Calculated properties

Crystal; Case; Theory; Remark; Result
bare Ru(0001); "O atom (bonded to C, and to Ru of the surface; one of 3 alike) of intact adsorbed tricarbonyl(1,3-cyclohexadiene)ruthenium, coverage 0.99 per nm²"; r²SCAN on r²SCAN+rVV10 geometries; at best metastable, as a reacted form is lower; "Bader charge of O (ground state) -1.13 e; Bader charge of O (with the core hole, counting its charge) -0.75 e; adsorbate's gain of Bader electrons with the core hole (which overstates the charge transfer) 0.84; range of the initial-state O 1s shifts over the like atoms (highest less lowest) 0.13 eV"
gas-phase dissociative electron attachment e⁻ + Ge(OEt)3 → Ge(OEt)2⁻ + OEt; -; PBE0-D3(BJ)//ωB97X-D3(BJ); "not checked against measurements; a structure keeps a stray imaginary mode"; thermochemical threshold energy at 0 K 1.08 eV
underdense amorphous InGaZnO4 of density 5.24 g/cm³; Zn atom (bonded to 4 O at 1.85 to 2.15 Å), defect-free, quenched sample 4; HSE06 on r²SCAN geometries; "such values missed their lab check; a learned potential made the glass"; quadrupole coupling C_Q of ⁶⁷Zn -35.3 MHz
second transition state in the aqueous oxidation of the Si-Si bond of SiH(OSiH3)(SiH3)-SiH3 (a cluster model of silicon's native oxide) by peracetic acid; "3 further explicit waters, etchant at 1 mol/L, multistep oxidation; at this point: Si-O forms, Si-Si breaks and O-O breaks"; B3LYP-D4/C-PCM; -; "Si-Si distance (bond to the leaving group) 2.412 Å; magnitude of the imaginary frequency 430 cm-1"